Computed values

## monoclinic HfO2, nearest-neighbor Mg_Hf–S_O pair, charge -1, spin 1/2, on the O site with 3 Hf at a mean 2.08 Å, about C1 symmetry, nucleus: O with 2 Hf at 2.05 Å, 1 Mg at 2.21 Å and 1 S at 2.31 Å, 2.31 Å from the atom with the most spin
HSE06 results
remark: this charge is never the stable one
¹⁷O isotropic hyperfine coupling constant: -76.4 MHz
axial component of the ¹⁷O hyperfine tensor, (A∥ − A_iso)/2: -55.7 MHz
nuclear quadrupole coupling constant of ¹⁷O: -4.88 MHz
asymmetry of the EFG tensor: 0.52
Voronoi spin population of the atom: 0.337 electrons
site-projected net spin of s character (PAW sphere): 0.011 electrons